DFT results

Within v2-sregTM, PdAuAg₄ (space group C2/m) is found to have a DOS within ~0.2 eV of EF of 0.269 states/eV per atom.
Within DFT-r2SCAN, a (110)-oriented CaLaYAg surface (space group P4mm) (slab thickness = 10.2 Å) is found to have a DOS within ~0.2 eV of EF of 1.074 states/eV per atom.
The (110) surface of Ru4IrNiAl4 (space group P4mm) (8.3 Å film) was studied in DFT (LDA), where its DOS within ~0.2 eV of EF equals 0.980 states/eV per atom.
Within DFT-HSE06, the (100) surface of SrAu2ZnGa (space group I-4m2) (8.6 Å film) (remark: doubtful) is found to have a DOS within ~0.2 eV of EF of 0.394 states/eV per atom.
The (11-20) surface of ScMoO2 (space group R-3m) (9.1 Å film) was studied in DFT-r2SCAN (remark: doubtful: a missing or small moment may come from starting with too little spin, or none), where its DOS within ~0.2 eV of EF equals 0.443 states/eV per atom.
A film with its surfaces parallel to the (010) planes of CoPt₃Ni₃ (~7 Å thick, indexed on the ordered crystal's axes) was studied in BLYP, where its DOS within ~0.2 eV of EF equals 1.397 states/eV per atom, its spin polarization around the Fermi energy equals -62.70 % and its max. atomic spin moment ms equals 1.920 μ_B.
Within DFT-r2SCAN, a film with its surfaces parallel to the (101̄0) planes of TiTaAl (around 8 angstroms thick, outermost aluminum swapped out for gallium) is found to have a DOS within ~0.2 eV of EF of 0.814 states/eV per atom.
Within DFT-r2SCAN, V5WRu4 (space group P4/mmm) is found to have a DOS within ~0.2 eV of EF of 1.146 states/eV per atom.
a (101)-oriented CaSc₄Zn₅ surface (space group P4/mmm) (slab thickness = 9.9 Å) was studied in DFT-HSE06, where its DOS within ~0.2 eV of EF equals 0.607 states/eV per atom.
Within DFT-PBEsol, Ru₃CuAl₂ (space group P3̄m1) is found to have a DOS within ~0.2 eV of EF of 1.073 states/eV per atom.
a (110)-oriented Ca₂La₃Ir₂ surface (space group C2/m) (slab thickness = 11.2 Å) was studied in vdW-DF2, where its DOS within ~0.2 eV of EF equals 0.866 states/eV per atom.
A film with its surfaces parallel to the (100) planes of Ta₈Pd (around 10 angstroms thick, outermost tantalum swapped out for niobium) was studied in DFT-PBEsol, where its DOS within ~0.2 eV of EF equals 1.141 states/eV per atom.
Within DFT-PBEsol, a (101̄0)-oriented Sc₃Rh₄Cu surface (space group R3̄m) (slab thickness = 5.1 Å) is found to have a DOS within ~0.2 eV of EF of 0.518 states/eV per atom.
Within DFT-PBEsol, a (101̄0)-oriented Hf₃RhCo₂Al₃ surface (space group P6̄2m) (slab thickness = 11.9 Å) is found to have a DOS within ~0.2 eV of EF of 0.743 states/eV per atom.
Within SCAN+rVV10, ScPtAgZn (space group F4̄3m) is found to have a DOS within ~0.2 eV of EF of 0.464 states/eV per atom and an avg. Fermi velocity vF of 6.942 10⁵ m/s.
Within DFT-r2SCAN, a (010)-oriented Y₂Hf₂N₃ surface (space group C2/m) (slab thickness = 6.7 Å) is found to have a DOS within ~0.2 eV of EF of 0.452 states/eV per atom.